Calculated properties

* (1 0 0)-oriented ordered Ga0.4Al0.6P0.4As0.6 surface (Imm2), film thickness 8.0 Å: PBE calculated bandgap energy 1.2 eV
* sodium cuprate(III) (C2/m), (1 0 0)-oriented surface, film thickness 8.6 Å: PBE calculated bandgap energy 0.3 eV